Computed values

gaseous W(CO)5(thf), name: pentacarbonyl(tetrahydrofuran)tungsten by ωB97X-D3(BJ) => max. bond angle C-W-O 180 deg